{"formula": "ScBN2", "sg": "P21/m", "xc": "r2SCAN+D3(BJ)", "mean distance from the Sc site to its 7 nearest neighbours [Å]": 2.386}